Computed values

1. rhombohedral Ta5 W2 (space group R-3m, #166): PET-MAD-S 1.6 (machine-learned potential) E_form 0.0 eV per atom
2. orthorhombic Ni1 Pt3 Te4 (space group Fmmm, #69): PBEsol E_form -0.1 eV per atom
3. orthorhombic Cu1 Ru3 Zn4 (space group Cmcm, #63): PET-OMat-S (machine-learned potential) E_form 0.1 eV per atom
4. monoclinic Mg4 Pb1 Pd6 Sn1 (space group C2/m, #12): r2SCAN E_form -0.6 eV per atom
5. rhombohedral Co1 S6 Ti3 (space group R3, #146), R3 order with 45% unlike pairs: r2SCAN E_form -1.4 eV per atom
6. trigonal Pt1 S8 Sn1 Ti2 (space group P3m1, #156): SCAN (remark: doubtful: it includes the strain energy of another functional's geometry) E_form -1.0 eV per atom
7. ScInSe2 (space group R3m): PBEsol E_form -1.2 eV per atom
8. monoclinic Ni2 Pt1 Si4 Ti1 (space group Pm, #6): r2SCAN E_form -0.5 eV per atom
9. monoclinic Ag2 Au1 In6 Pd1 (space group P2, #3): r2SCAN E_form -0.1 eV per atom
10. rhombohedral F6 Ni1 Pb1 (space group R-3, #148): HSE06 E_form -2.2 eV per atom
11. rhombohedral C3 Ge2 Ta5 (space group R-3m, #166): r2SCAN E_form -0.6 eV per atom
12. tetragonal Al4 Cu3 Ge1 La2 (space group P-4m2, #115): PET-OMat-S (machine-learned potential) E_form -0.5 eV per atom
13. tetragonal Cl1 Ho1 O4 Sb2 (space group P4/mmm, #123): MACE-MPA-0 (machine-learned potential) E_form -2.2 eV per atom
14. hexagonal Ge3 Pd2 (space group P63/mmc, #194): MS0 E_form -0.4 eV per atom
15. monoclinic Mo1 S4 Se2 Sn2 (space group C2/m, #12): rev-vdW-DF2 E_form -0.4 eV per atom
16. trigonal Cd2 Mg2 Se1 Te3 (space group P3m1, #156): HSE06 E_form -0.9 eV per atom